Task: estimate the PBEsol result for Fe7Co in P4/mmm.
Answer: electronic mean free path λ at T = 300 K weighted by contribution to the current 11 nm and current spin polarization (majority spin positive) 18 %